First-principles data

| Formula | Space group | Case | Functional | Remark | Result |
|---|---|---|---|---|---|
| Sb4Te3 | R-3m | phosphorus dopant on a tellurium site (P(Te)) (3-fold site), sublattice concentration 1/12 | r2SCAN meta-GGA | doubtful | lattice constant c 43.34 Å |
| GeS4Se4Si3 | P1 | - | SevenNet-l3i5+D3(BJ) (machine-learned potential) | - | shear modulus (Hill average) 9.15 GPa; Young's modulus (Hill average) 22.83 GPa; highest zone-centre vibration of the computed cell 554.9 cm⁻¹; energy of mixing from SiSSe and GeSSe in the P21/c structure 1.638 meV/atom; Poisson's ratio (Hill average) 0.248 |
| As2BaIrMn | I-4m2 | neutral manganese on the iridium site (Mn(Ir)), 25-atom supercell | r2SCAN meta-GGA | not the ground state | mean outward shift of the defect site's first shell of neighbours 0.031 Å; largest shift of a host atom 0.108 Å |
| MoN4Sc3 | P2/c | sulfur dopant on a nitrogen site (S(N)) (next to 1 Mo and 5 Sc), sublattice concentration 1/16 | DFT-LDA | - | density of states within about 0.4 eV of the Fermi level 0.227 states/eV per atom |
| AuCu | Pm-3m | (110) facet, film thickness 4.3 Å | r2SCAN meta-GGA | - | surface energy 1.2 J/m² |
| CSe2Ta2 | C2/m | - | r2SCAN+D3(BJ) | - | lattice constant a 5.751 Å; lattice constant b 3.320 Å; lattice constant c 9.247 Å; density 10.22 g/cm³; mean distance to the nearest neighbour 2.383 Å; mean distance from Ta to its 3 nearest neighbours 2.234 Å |
| Cu3Ge2Sr | C2/m | (110) facet, film thickness 7.8 Å | r2SCAN+D3(BJ)-ATM | doubtful: it includes the strain energy of another functional's geometry | surface energy 1.3 J/m² |
| CaAu10Ag2 | P-1 | Li substituting for Ag, 1 in 4 | r2SCAN+SOC | doubtful: it includes the strain energy of another functional's geometry | substitution energy -1.1 eV |
| PdCuTe4 | P2/m | P substituting for Te (next to 1 Cu and 2 Pd), 1 in 32 | DFT-LDA | doubtful: it includes the strain energy of another functional's geometry | substitution energy 0.8 eV |
| Ba8Pd2Pt3 | C2/m | (110) facet, film thickness 22.9 Å | r2SCAN meta-GGA | - | calculated band gap 0.0 eV |
| Hf5N7NbTi | R3m | - | DFT-LDA | - | density of states within about 0.4 eV of the Fermi level 0.345 states/eV per atom |
| Nb2WSi3Ge3 | C2 | - | PET-OMAD-S (machine-learned potential) | - | volume 15 Å³ per atom |
| Ca2Ge2Pt | C2/m | neutral germanium vacancy defect (Vac(Ge)) (4-fold site), 30-atom supercell | HSE06 hybrid DFT | - | density of states within about 0.4 eV of the Fermi level 0.341 states/eV per atom |
| WSnS2Se2 | - | Te substituting for Se (2-fold site) in a sheet, 12.5% Te | BEEF-vdW | doubtful | work function 5.9 eV |
| Al8PdTi2 | P4/mmm | hafnium dopant on a titanium site (Hf(Ti)), sublattice concentration 1/8 | r2SCAN meta-GGA | - | substitution energy 0.0 eV |
| OTeZr | P4/nmm | isolated sheet, 1 monolayer | rVV10 | - | ionization energy 5.3 eV |
| Pd2Te3 | R-3c | (10-11) facet, film thickness 8.6 Å | HISS | - | calculated band gap 0.0 eV |
| GeNi14V | P4/mmm | neutral nickel vacancy defect (Va(Ni)) (site 1 of 5), 32-atom cell, chemical potentials of the pure elements | DFT (PBEsol) | - | formation energy 1.5 eV |
| CsSe2V | C2/c | (001) facet, film thickness 5.3 Å | PBEsol+SOC | - | magnetic moment 0.5 μB per atom |
| C2Mg | P42/mnm | (110) facet, film thickness 11.1 Å | HSE06 hybrid DFT | - | ionization energy 7.2 eV |
| La3N3Ni2PSb | Cmcm | - | r2SCAN+rVV10 | doubtful: it includes the strain energy of another functional's geometry | formation energy -1.2 eV per atom |
| Fe2Si | P-3m1 | (11-20) facet, film thickness 3.9 Å | DFT (PBEsol) | - | magnetic moment 1.3 μB per atom |
| LaRuSn | - | film with its surfaces parallel to the (001) planes, slab thickness of about 10 Å, indexed in the ordered cell, La atoms nearest the surface replaced with Y | r2SCAN meta-GGA | - | density of states within about 0.2 eV of the Fermi level 0.624 states/eV per atom |
| rutile VO2 | P42/mnm | - | PBEsol+U | - | density of states within about 0.2 eV of the Fermi level 0.623 states/eV per atom; spin polarisation near the Fermi level 100 %; largest spin moment on one atom 1.188 μB |